compound & system & functional & remark & result \\
\hline
first transition state in the aqueous cleavage of the Si-O bond of Si(OH)2-O in the ring Si(OH)2O(Si(OH)2O) (a cluster model of strained SiO2) by H3PO4 & 3 further explicit waters, etchant at 1 mol/L, associative path; at this point: Si-O forms & B3LYP-D4/C-PCM & a structure keeps a stray imaginary mode & d(Si–O) for the bond to the leaving group 1.690 angstrom; magnitude of the imaginary wavenumber 57 1/cm; bond-forming Si–O distance 2.905 angstrom; ∠(forming bond, bond to LG) 81 degrees \\
first transition state in the aqueous cleavage of the Si-O bond of Si(CH(CH3)2)(OH)2-OSiH3 (a cluster model of a low-k film or a silane's monolayer) by F⁻ & 3 further explicit waters, etchant at 1 mol/L, associative path; at this point: Si-F forms & B3LYP-D4/C-PCM & - & d(Si–O) for the bond to the leaving group 1.691 angstrom; magnitude of the imaginary wavenumber 145 1/cm; bond-forming Si–F distance 2.178 angstrom; ∠(forming bond, bond to LG) 172 degrees \\
the first transition state in the aqueous cleavage of the Si-O bond of Si(CH3)3-OSiH3 (a cluster model of a low-k organosilicate) by NH3 & 3 further explicit waters, etchant at 1 mol/L, associative path; at this point: Si-N forms & B3LYP-D4/C-PCM & - & d(Si–O) for the bond to the leaving group 1.753 angstrom; magnitude of the imaginary wavenumber 82 1/cm; bond-forming Si–N distance 2.704 angstrom; ∠(forming bond, bond to LG) 179 degrees \\
fourth transition state in the aqueous cleavage of the Si-O bond of SiF3-OSi(OH)3 (a cluster model of SiO2) by F⁻ with NH4⁺ & 3 further explicit waters, etchant at 1 mol/L, its parts already together, associative path; at this point: H transfer & B3LYP-D4/C-PCM & - & d(Si–O) for the bond to the leaving group 1.871 angstrom; magnitude of the imaginary wavenumber 527 1/cm \\
intermediate in the aqueous cleavage of the Si-O bond of Si(OSiH3)2(CH3)-OSiH3 (a cluster model of a low-k organosilicate) by acid hydrolysis with H3O⁺ & 3 further explicit waters, etchant at 1 mol/L, associative path; at this point: adduct & B3LYP-D4/C-PCM & - & d(Si–O) for the bond to the leaving group 2.104 angstrom \\
second transition state in the aqueous cleavage of the Si-O bond of C6H18O3Si3 (SMILES C[Si]1(C)O[Si](C)(C)[O:2][Si:1](C)(C)O1, between its mapped atoms) by OH⁻ & 3 further explicit waters, etchant at 1 mol/L, associative path; at this point: Si-O breaks & B3LYP-D4/C-PCM & - & d(Si–O) for the bond to the leaving group 2.179 angstrom; magnitude of the imaginary wavenumber 101 1/cm \\
the first intermediate in the aqueous cleavage of the Si-O bond of Si(OH)2(O⁻)-OSiH3 (a cluster model of SiO2 in an alkali) by acid hydrolysis with H3O⁺ & 3 further explicit waters, etchant at 1 mol/L, associative path; at this point: adduct & B3LYP-D4/C-PCM & - & d(Si–O) for the bond to the leaving group 1.696 angstrom \\
first transition state in the aqueous cleavage of the Si-O bond of Si(CH2Cl)(OH)2-OSiH3 (a cluster model of a low-k film or a silane's monolayer) by F⁻ & 3 further explicit waters, etchant at 1 mol/L, associative path; at this point: Si-F forms & B3LYP-D4/C-PCM & - & d(Si–O) for the bond to the leaving group 1.675 angstrom; magnitude of the imaginary wavenumber 111 1/cm; bond-forming Si–F distance 2.201 angstrom; ∠(forming bond, bond to LG) 177 degrees \\
second intermediate in the aqueous cleavage of the Si-O bond of Si(OSi(OH)3)F2-OSi(OH)3 (a cluster model of SiO2) by F⁻ & 3 further explicit waters, etchant at 1 mol/L, associative path; at this point: adduct & B3LYP-D4/C-PCM & - & d(Si–O) for the bond to the leaving group 1.713 angstrom \\
intermediate in the aqueous cleavage of the Si-O bond of Si(CH3)(OH)2-OSiH3 (a cluster model of a low-k organosilicate) by H2SO4 & 3 further explicit waters, etchant at 1 mol/L, its parts already together, associative path; at this point: adduct & B3LYP-D4/C-PCM & - & d(Si–O) for the bond to the leaving group 1.640 angstrom \\
third intermediate in the aqueous cleavage of the Si-O bond of Si(OSiH3)2(OCH3)-OSiH3 (a cluster model of SiO2) by water (helped by H3PO4) & 3 further explicit waters, etchant at 1 mol/L, associative path; at this point: adduct & B3LYP-D4/C-PCM & - & d(Si–O) for the bond to the leaving group 1.728 angstrom \\
third transition state for cleavage of the Si–O bond in the SiO$_{2}$ cluster model Si(OSiH$_{3}$)(OH)$_{2}$-OSiH$_{3}$ by HF$_{2}$⁻ in aqueous solution & 3 further explicit waters, etchant at 1 mol/L, associative path; at this point: Si-O breaks & B3LYP-D4/C-PCM & - & d(Si–O) for the bond to the leaving group 2.207 angstrom; magnitude of the imaginary wavenumber 99 1/cm \\